[rev-vdW-DF2] TS geometry for migration of atomic oxygen into the PtSi(011) surface terminated by Si, b < a < c setting, 1.3 O/nm², between the best surface site and the best site within 2.37 Å of the surface (remark: the saddle leads to a state with a displaced host atom): ν_⊥(O) (lower of two modes perpendicular to the path, fixed host) = 438 cm-1, frozen-host vibration frequency of the oxygen atom for the harder of its two modes transverse to the path = 622 cm-1
[rev-vdW-DF2] subsurface O interstitial at the Sc-terminated ScSi(010) surface, lattice axes ordered c < a < b, 1.7 O/nm², most favourable site in the 2.15–4.3 Å subsurface region (remark: run without spin, though it may be magnetic): lowest of the three O normal-mode frequencies in a rigid host = 339 cm-1, middle of the three vibrational frequencies of O (host atoms fixed) = 357 cm-1, highest of the three O normal-mode frequencies in a rigid host = 399 cm-1